Crystal	Space group	System	Functional	Remark	Result
monoclinic Pd5Bi2	C2/m, No. 12	-	DFT (r2SCAN)	-	total magnetic moment per atom 0.00 Bohr magnetons per atom
Na2Mo6Se3S3	P21/m	-	hybrid DFT (HSE06)	-	computed VBM–CBM gap 0.00 eV
monoclinic LiAlSnSiN4	P2_1/c, No. 14	-	DFT (r2SCAN)	-	atomic volume 11.3 Å³/atom
triclinic TeSeO5	P-1, No. 2	-	r2SCAN+D4	-	computed VBM–CBM gap 2.32 eV
hexagonal Ta2Ga2N	P6_3/mmc, No. 194	slab: large	DFT (r2SCAN)	-	DFT-r2SCAN adsorption energy of atomic hydrogen -0.27 eV
hexagonal CrMoN2	P6_3/mmc, No. 194	neutral vacant N site (Va_N)	DFT (r2SCAN)	-	ΔM_tot per vacancy 0.34 Bohr magnetons
Co4SiP3	Pm	(011) surface	DFT (r2SCAN)	on the SiP side of (011), next to Co and Si	E_ads(dissociated H2, adjacent fragments, r2SCAN) -0.76 eV
triclinic Li3CuHgZnSnSiS8(110) surface	P1, No. 1	-	DFT (r2SCAN)	-	specific surface energy 0.31 J m-2
cubic PtIn2	Fm-3m, No. 225	-	DFT (r2SCAN)	-	incompressibility 108 GPa
cubic SrPtSi	P2_13, No. 198	-	r2SCAN+rVV10	-	atomic volume 22.7 Å³/atom
monoclinic CuHfF7	P2_1, No. 4	-	r2SCAN+rVV10	-	total magnetic moment per atom 0.00 Bohr magnetons per atom
Ti3O	P-31c	-	DFT (r2SCAN)	-	rigidity modulus 53 GPa; E-modulus 144 GPa
monoclinic Rb13K4CuC18O18N18(100) surface	C2, No. 5	-	DFT (r2SCAN)	-	specific surface energy 0.47 J m-2
ZnBeAlPN4	Pna21	-	DFT (r2SCAN)	-	total magnetic moment per atom 0.00 Bohr magnetons per atom
cubic CuNiSc4S8	F-43m, No. 216	-	DFT (r2SCAN)	the magnetic order is undecided	total magnetic moment per atom 0.11 Bohr magnetons per atom
monoclinic Cr5Se8	C2/m, No. 12	-	DFT (r2SCAN)	-	maximum local moment m_max 2.91 Bohr magnetons; J_s 0.55 T; spin polarization ratio at the Fermi energy (absolute value) 96 %; ferromagnetic stabilization energy relative to the lowest competing magnetic order 19 meV per magnetic atom